Calculated properties

Compound; Case; Method; Remark; Work function [eV]
InGaSeTe; Bi(Se) in a sheet, substituted fraction x = 1/9; r2SCAN+D3(BJ)-ATM; doubtful; 5.66